crystal & symmetry & theory & bulk modulus [GPa] \\
\hline
cubic CaMgCu4 & F-43m & r²SCAN & 86 \\
Cu7Au6 & R-3m & r²SCAN & 150 \\
2H-AgInO2 & P63/mmc & r²SCAN & 127 \\
NiTa2O6 & P42/mnm & r²SCAN+rVV10 & 216 \\
tetragonal ordered Cu2Mg0.125Cd0.875O4 & I-4 & r²SCAN+U & 148 \\
monoclinic RuAsTe & P21/c & r²SCAN+rVV10 & 137 \\
MnNi3Ga & Cmmm & r²SCAN & 175 \\
triclinic Pr3CBr5 & P-1 & r²SCAN+rVV10 & 24 \\
BaNd2ZnO5 & I4/mcm & r²SCAN+rVV10 & 133 \\
hexagonal Hf6Pb2Si & P-62m & r²SCAN & 121 \\
monoclinic Ni5Ir & C2/m & r²SCAN+rVV10 & 245 \\
monoclinic Mn3In2Cl8 & C2/m & r²SCAN+U+rVV10 & 22 \\
orthorhombic Bi2InNbO7 & Imma & r²SCAN & 160 \\
tetragonal BiSc4Te3 & I4/mmm & GGA-PBEsol & 69 \\
Ba2GeO4 & I4/mmm & r²SCAN+U & 103 \\
tetragonal Pd7TlGe2 & I4/mmm & r²SCAN & 152 \\
MnFe3Si8 & P4/mmm & r²SCAN & 191 \\
cubic ScNb3N4 & Pm-3m & r²SCAN & 300 \\
Y6Ga3O2 & I4/mmm & r²SCAN+rVV10 & 80 \\
orthorhombic URhGe & Pnma & r²SCAN & 130 \\
monoclinic La2MnVO6 & P21/c & r²SCAN & 157 \\
triclinic W11Al4 & P-1 & r²SCAN & 244 \\
tetragonal Li2Zr6BCl15 & I4/mmm & r²SCAN+rVV10 & 38 \\
rhombohedral BiCd2AlO6 & R3 & r²SCAN+rVV10 & 154 \\